Q: What does DFT (PBEsol) give for a neutral vacancy on the As sublattice (site 1 of 2) in orthorhombic MgSiAs2O8 (Amm2, No. 38) (24 atoms per supercell)?
A: The net spin moment of the cell is 3 μB and the largest spin moment on one atom is 0.602 μB.

Task: estimate the PET-OMat-S (machine-learned potential) result for NiAl7 (P-6m2).
Answer: formation energy -0.08 eV/atom